LDA predicts that orthorhombic HfZr2Ru4Ge2Si2 [Immm, No. 71] (using the HfZr2Ni4Ge2Si2 cell parameters) has a density of states within about 0.4 eV of the Fermi level of 0.552 states/eV per atom.

HISS gives monoclinic InPd4BiSb2 [Cm, No. 8] (Imm2 ordered phase) a density of states within about 0.4 eV of the Fermi level of 0.321 states/eV per atom.

PBEsol predicts that monoclinic TiMo3Al8 [Pm, No. 6] has a density of states within about 0.4 eV of the Fermi level of 0.568 states/eV per atom.

r2SCAN+SOC gives cubic TaNbWMo [F-43m, No. 216] a density of states within about 0.4 eV of the Fermi level of 0.716 states/eV per atom.

WC gives monoclinic MgAu2SiS2TeSe [Cc, No. 9] a density of states within about 0.4 eV of the Fermi level of 0.287 states/eV per atom.

HSE06 predicts that Ag4Cu5Al3 [P3m1] has a density of states within about 0.4 eV of the Fermi level of 0.221 states/eV per atom.

r²SCAN gives trigonal Li2WF6 [P-31m, No. 162] (P-31m chemical order, 33% hetero-pairs) (remark: doubtful: the average over energy may be far from the value at the Fermi level itself, and can even change the other way) a density of states within about 0.4 eV of the Fermi level of 0.583 states/eV per atom.

WC predicts that orthorhombic Mn2B [Fddd, No. 70] (biaxially strained by +3% in the (100) plane) has a density of states within about 0.4 eV of the Fermi level of 1.085 states/eV per atom.

PBEsol gives orthorhombic AuIn2 [Pnma, No. 62] (biaxially strained by -2% in the (001) plane) a density of states within about 0.4 eV of the Fermi level of 0.370 states/eV per atom and a mean in-plane stress, positive in tension of -1.549 GPa.

LDA gives tetragonal CaCrNiAs2 [I-4m2, No. 119] (spin-parallel state) a density of states within about 0.4 eV of the Fermi level of 0.685 states/eV per atom, a spin polarisation near the Fermi level of -6.46 % and a largest spin moment on one atom of 1.128 μB.

HSEsol predicts that rhombohedral W7Co6 [R-3m, No. 166] (biaxially strained by +1.2% in the (10-10) plane) has a density of states within about 0.4 eV of the Fermi level of 0.518 states/eV per atom.

PBEsol gives hexagonal Mo3InO9 [P6mm, No. 183] a density of states within about 0.4 eV of the Fermi level of 0.333 states/eV per atom, a spin polarisation near the Fermi level of 11.28 % and a largest spin moment on one atom of 0.167 μB.

PBEsol predicts that orthorhombic Ba3Mg6Pt3Ag2Au [Fmm2, No. 42] (remark: doubtful: the average over energy may be far from the value at the Fermi level itself, and can even change the other way) has a density of states within about 0.4 eV of the Fermi level of 0.434 states/eV per atom.

rVV10 predicts that monoclinic Ta4ReTe10 [Cm, No. 8] (biaxially strained by -1% in the (001) plane) has a density of states within about 0.4 eV of the Fermi level of 0.544 states/eV per atom, an energy relative to the unstrained cell of 1.515 meV/atom and a mean in-plane stress, positive in tension of -0.846 GPa.

TPSS predicts that trigonal Sr3TiAl2O9 [P-3m1, No. 164] has a density of states within about 0.4 eV of the Fermi level of 0.536 states/eV per atom.

LDA predicts that tetragonal CrPt [P4/mmm, No. 123] has a density of states within about 0.4 eV of the Fermi level of 1.032 states/eV per atom and a largest spin moment on one atom of 1.570 μB. Experiment gives CrPt (CuAuI type, P4/mmm) an ordered moment of 2.24 μB (for Cr, 300 K, atomically ordered).

rMS-RPBEl gives cubic NbS2 [Pa-3, No. 205] a density of states within about 0.4 eV of the Fermi level of 0.922 states/eV per atom.

r2SCAN+D3(BJ) gives Au4Ga4Se7Te [P3m1] a density of states within about 0.4 eV of the Fermi level of 0.480 states/eV per atom.

PBEsol predicts that Pu3Ge [P4mm] has a density of states within about 0.4 eV of the Fermi level of 2.892 states/eV per atom, a shear modulus (Hill average) of 41.34 GPa, a Young's modulus (Hill average) of 103.1 GPa, an elastic constant C11 of 106.2 GPa, an elastic constant C12 of 70.24 GPa and an elastic constant C13 of 44.44 GPa.

r²SCAN gives orthorhombic VGeO4 [Pmmm, No. 47] a density of states within about 0.4 eV of the Fermi level of 0.249 states/eV per atom, a spin polarisation near the Fermi level of 99.51 %, a largest spin moment on one atom of 0.998 μB and an energy relative to the I41md order of 10.88 meV/atom.

rMS-RPBEl gives trigonal MoRuIrO6 [P-3m1, No. 164] (remark: doubtful: the run may have ended in a false, metastable or unconverged electronic or spin state) a density of states within about 0.4 eV of the Fermi level of 0.665 states/eV per atom and a largest spin moment on one atom of 0.000 μB.

r²SCAN gives triclinic Ca2CrP3 [P-1, No. 2] a density of states within about 0.4 eV of the Fermi level of 0.383 states/eV per atom, a shear modulus (Hill average) of 29.44 GPa, a Young's modulus (Hill average) of 74.37 GPa, a Poisson's ratio (Hill average) of 0.263, a longitudinal speed of sound in a polycrystal of 5.486 km/s and a transverse speed of sound in a polycrystal of 3.111 km/s.

r2SCAN+rVV10 predicts that Nb2InSn3 [Fdd2] has a density of states within about 0.4 eV of the Fermi level of 0.464 states/eV per atom.

PBEsol gives trigonal Ta3Co7MoAl [P3m1, No. 156] a density of states within about 0.4 eV of the Fermi level of 1.080 states/eV per atom, a spin polarisation near the Fermi level of -2.22 % and a largest spin moment on one atom of 0.168 μB.

vdW-DF-cx gives trigonal Pd7Ge2Si2 [P3m1, No. 156] a density of states within about 0.4 eV of the Fermi level of 0.319 states/eV per atom.

HSE06 gives tetragonal ScAu4As2 [P42/mnm, No. 136] (using the ScCu4As2 cell parameters) a density of states within about 0.4 eV of the Fermi level of 0.212 states/eV per atom.

rev-vdW-DF2+SOC gives rhombohedral MoMn3Te8 [R-3m, No. 166] a density of states within about 0.4 eV of the Fermi level of 0.676 states/eV per atom, a largest spin moment on one atom of 2.923 μB and a largest orbital moment on one atom, in size of 0.066 μB.

OFR2 gives hexagonal Zr3NbGa2C2 [P-6m2, No. 187] a density of states within about 0.4 eV of the Fermi level of 0.372 states/eV per atom.

HSE06 predicts that Y3Co3Sn [Cmcm] has a density of states within about 0.4 eV of the Fermi level of 0.492 states/eV per atom, a spin polarisation near the Fermi level of -18.13 % and a largest spin moment on one atom of 1.853 μB.

PBEsol gives InNi8CuSn2 [P3m1] (on the lattice of PdNi8CuSn2) a density of states within about 0.4 eV of the Fermi level of 0.811 states/eV per atom.

BEEF-vdW predicts that Pd2Pt13 [P-1] has a density of states within about 0.4 eV of the Fermi level of 1.567 states/eV per atom.

r²SCAN gives monoclinic Ta2Nb2Ru5Co [Cm, No. 8] (Cm chemical order, 80% hetero-pairs) a density of states within about 0.4 eV of the Fermi level of 0.574 states/eV per atom.